* wurtzite GaN with Be on 12.5% of the cation sites and Ge on 12.5% of the cation sites, stress-free, one quasi-random Ga36Be6Ge6N48 cell, single domain: r²SCAN+rVV10 (remark: not checked against measurements) elastic constant C11 369 GPa, elastic constant C12 130 GPa, elastic constant C13 94 GPa, elastic constant C33 396 GPa, elastic constant C44 101 GPa